{"formula": "Nb4 Si12 Ti1 Zr1", "sg": "No. 3", "xc": "r²SCAN", "ΔE_f [eV/atom]": -0.5}
{"formula": "WMoN2I2", "sg": "P-6m2", "xc": "vdW-DF-cx", "mean density of states in a window of roughly ±0.2 eV centred on E_F [states/eV per atom]": 0.418}
{"formula": "K1 Na1 O6 Ta2", "sg": "No. 123", "xc": "SevenNet-l3i5+D3(BJ) (machine-learned potential)", "polycrystalline shear modulus in the Voigt-Reuss-Hill approximation [GPa]": 107.9, "Young's modulus (Voigt–Reuss–Hill average) [GPa]": 273.1, "elastic modulus C11 [GPa]": 433.8, "elastic modulus C12 [GPa]": 75.16, "elastic modulus C13 [GPa]": 72.23, "elastic modulus C33 [GPa]": 439.6}
{"formula": "Co2 Fe3 Pt1", "sg": "No. 123", "xc": "PBE", "magnetic moment per atom [μB/atom]": 2.0}
{"formula": "Fe2Co2PtNi", "sg": "P4mm", "case": "+1.2% biaxial strain in the (001) plane", "xc": "SevenNet-0 (machine-learned potential)", "elastic strain energy [meV/atom]": 0.692, "avg. in-plane stress (+ = tension) [GPa]": 0.618}
{"formula": "Ba3 Fe1 N3", "sg": "No. 176", "case": "-1.5% biaxial strain in the (0001) plane", "xc": "PBEsol", "calculated VBM–CBM gap [eV]": 0.0}
{"formula": "ZrO2", "sg": "P42/nmc", "case": "at 2.5 GPa", "measured": "ZrO2 (tetragonal, P42/nmc): smallest direct gap = 5.87 eV (film, nanostructure, 5 nm layers in Al2O3 nanolaminate, Al2O3 absorption subtracted, optical transmission and reflection)", "xc": "PBE", "calculated smallest valence-to-conduction band gap at the same k-point [eV]": 4.157}
{"formula": "Cd2 Mg1 S4 Sn1", "sg": "No. 25", "xc": "PBE", "ΔE_f [eV/atom]": -0.7}